Calculated properties

With r²SCAN, we obtain for a 2D sheet of molybdenum dichloride dioxide a calculated largest eigenvalue gap in the neighborhood of the Fermi level of 2.598 eV and a calculated energy gap between occupied and unoccupied states of 2.598 eV.
With optPBE-vdW, we obtain for SrYSb(100) surface (I4/mmm, tetragonal) (9.5 Å film) (remark: doubtful: it includes the strain energy of another functional's geometry) an E_surf of 0.79 J m-2.
With HSE06+D3(BJ), we obtain for a 2D sheet of Hf₂TiTe₆ (C2/m, monoclinic) (2 layers) a density of states N(E) averaged over approximately E_F ± 0.2 eV of 0.188 states/eV per atom.
With GGA-PBEsol, we obtain for CaLa3In8 (R3m) a heat of formation of -0.50 eV atom⁻¹.
With r²SCAN, we obtain for a (100)-oriented slab of MnCoSn₄ (about 10 Å thick, with Pb for the outermost Sn) (remark: doubtful) an electron work function of 3.82 eV.
Calculations on BaAg₂GeSe₃S (Cm, monoclinic) with GGA-PBEsol yield a density of states N(E) averaged over approximately E_F ± 0.4 eV of 0.027 states/eV per atom.
With BEEF-vdW, we obtain for neutral antisite Ni on the Ru sublattice in WRuNi₂ (P4/mmm, tetragonal) (32-atom cell) a density of states N(E) averaged over approximately E_F ± 0.4 eV of 0.829 states/eV per atom.
With GGA-PBEsol, we obtain for CaCu₂SiSe₃Te (Cm, monoclinic) a calculated E_gap of 1.17 eV.
Calculations on Fe₂Pt₆Ni (Fmmm, orthorhombic) with HSE yield a density of states N(E) averaged over approximately E_F ± 0.4 eV of 0.332 states/eV per atom, a spin polarisation of the electronic states near the Fermi level of -23.28 % and a maximum spin magnetic moment on a single atom of 3.704 μ_B.
Calculations on a neutral Ga vacancy (8-fold site) in BaMg6Ga4 (P-6m2) (33-atom cell) with HSE12s yield a density of states N(E) averaged over approximately E_F ± 0.4 eV of 0.291 states/eV per atom.
Calculations on MgVGaO₄ (Imma, orthorhombic) with r²SCAN+D3(BJ) (remark: doubtful: the run may have ended in a false, metastable or unconverged electronic or spin state) yield a density of states N(E) averaged over approximately E_F ± 0.4 eV of 0.266 states/eV per atom.
With r²SCAN, we obtain for Hf at the Zr position in Zr₂MoGe₂ (P4/mbm, tetragonal) (1 in 12) a density of states N(E) averaged over approximately E_F ± 0.4 eV of 0.344 states/eV per atom.